First-principles data

Q: What does DFT (PBEsol) give for Ba4Mg2P3Cl3 (space group C2/m)?
A: The mean distance d_avg of the 2 nearest atoms from the Mg site is 2.392 Å.